DFT (r2SCAN) run on NbMoAl6 [P4/mmm] finished: (ρλ)_max (worst transport axis) = 92.0 ×10⁻¹⁶ Ω m²
DFT (r2SCAN) run on Cs2Cu5Se4 [Cmcm] finished: (ρλ)_max (worst transport axis) = 647 ×10⁻¹⁶ Ω m²